Computed values

## Sc4Hf3O12 (space group R3)
HSE06 results
net magnetic moment: 0.00 μB/atom

## Fe2CoB2 (space group P4/mbm)
r2SCAN results
net magnetic moment: 1.24 μB/atom

## Co<sub>3</sub>Ge<sub>2</sub>Sb (space group #191)
r2SCAN results
net magnetic moment: 0.00 μB/atom

## Cu<sub>2</sub>Be<sub>3</sub>B (space group #166)
PBEsol results
net magnetic moment: 0.00 μB/atom

## Sr5Cu12ZrSi6Se24 (space group C2)
r²SCANh results
remark: the magnetic order is undecided
net magnetic moment: 0.04 μB/atom

## CaNiAl2 (space group Cmcm)
r2SCAN results
net magnetic moment: 0.00 μB/atom

## AgPH<sub>2</sub>S (space group #76)
r2SCAN results
net magnetic moment: 0.00 μB/atom

## Cs3Ir8O16 (space group C2/m)
r2SCAN results
remark: the magnetic order is undecided
net magnetic moment: 0.00 μB/atom

## Al<sub>2</sub>SnS<sub>4</sub> (space group #66)
r²SCAN+rVV10 results
net magnetic moment: 0.00 μB/atom

## Sr<sub>7</sub>BeTa<sub>32</sub>O<sub>88</sub> (space group #143)
r2SCAN results
net magnetic moment: 0.00 μB/atom

## Tb<sub>4</sub>O<sub>4</sub>(O<sub>2</sub>)Cl<sub>2</sub> (space group #166)
HSE06 results
remark: 4f moments left out
net magnetic moment: 0.00 μB/atom

## Y<sub>3</sub>AmGe<sub>3</sub> (space group #161)
r2SCAN results
remark: the magnetic order is undecided
net magnetic moment: 0.00 μB/atom

## Hf<sub>2</sub>Os<sub>4</sub>AlSb (space group #123)
r2SCAN results
net magnetic moment: 0.00 μB/atom

## ordered Ga<sub>1.5</sub>Al<sub>0.5</sub>O<sub>3</sub> (space group #8)
r2SCAN results
net magnetic moment: 0.00 μB/atom

## RbAgZrSeS<sub>2</sub> (space group #63)
r²SCAN+rVV10 results
net magnetic moment: 0.00 μB/atom

## Na<sub>2</sub>SrGeS<sub>4</sub> (space group #42)
HSEsol results
net magnetic moment: 0.00 μB/atom

## Y<sub>2</sub>Zr<sub>4</sub>C<sub>3</sub>N<sub>3</sub> (space group #156)
r2SCAN results
net magnetic moment: 0.00 μB/atom

## In<sub>3</sub>W<sub>2</sub>Te<sub>3</sub>Se<sub>4</sub> (space group #174)
r²SCAN+rVV10 results
net magnetic moment: 0.00 μB/atom

## RbTlBi2Se4 (space group R-3m)
r²SCAN+rVV10 results
net magnetic moment: 0.00 μB/atom

## TaW<sub>10</sub>Mo<sub>3</sub>As (space group #129)
r2SCAN results
net magnetic moment: 0.00 μB/atom

## SnB2O4 (space group Pbcn)
HSE06 results
net magnetic moment: 0.00 μB/atom

## Ca13Pb2Ti15Tc2O48 (space group P1)
r2SCAN results
remark: the magnetic order is undecided
net magnetic moment: 0.03 μB/atom

## NH<sub>4</sub>Mo<sub>6</sub>S<sub>12</sub>·3NH<sub>3</sub> (space group #7)
r²SCAN+rVV10 results
net magnetic moment: 0.00 μB/atom

## silver cyanide (space group #160)
r²SCAN+rVV10 results
net magnetic moment: 0.00 μB/atom

## Co<sub>3</sub>RuPd<sub>2</sub> (space group #99)
r2SCAN results
net magnetic moment: 1.36 μB/atom

## ordered Hg<sub>0.25</sub>Zn<sub>0.75</sub>Te<sub>0.25</sub>Se<sub>0.75</sub> (space group #160)
r²SCAN+rVV10 results
net magnetic moment: 0.00 μB/atom

## KCuRh<sub>2</sub>Se<sub>4</sub> (space group #160)
r²SCAN+rVV10 results
net magnetic moment: 0.00 μB/atom

## Hf2Pd2SnSb (space group P-4m2)
r²SCAN+rVV10 results
net magnetic moment: 0.00 μB/atom

## ZnIn2SiN4 (space group Pmn21)
r2SCAN results
net magnetic moment: 0.00 μB/atom

## Zr<sub>5</sub>MoN<sub>6</sub> (space group #12)
r2SCAN results
net magnetic moment: 0.00 μB/atom

## SrNiO<sub>2</sub> (space group #19)
r2SCAN results
net magnetic moment: 0.00 μB/atom

## Fe13Co3 (space group P4/mmm)
r2SCAN results
net magnetic moment: 2.48 μB/atom